DFT results

Task: estimate the RPBE on rescaled rev-vdW-DF2 geometries result for subsurface interstitial H under the Mo(110) surface (the most weakly bound atom of an adsorbed layer of 14.3 H atoms/nm² (8 per cell), with the others left on the surface, most stable site up to 2.15 Å deep) (remark: the same calculation in rev-vdW-DF2 missed its lab check on pure metals).
Answer: relative energy vs. surface H 1.05 eV

Task: estimate the r2SCAN+rVV10 on rescaled rev-vdW-DF2 geometries result for interstitial H in the Cu(111) subsurface (the most weakly bound atom of an adsorbed layer of 15.8 H atoms/nm² (8 per cell), with the others left on the surface, most stable site 2.15 to 4.3 Å deep) (remark: the same calculation in rev-vdW-DF2 missed its lab check on pure metals).
Answer: relative energy vs. surface H 0.42 eV